First-principles data

## V4O3F9 in C2
r2SCAN+U results
dNN(V–O): 1.64 Å
dNN(V–F): 1.92 Å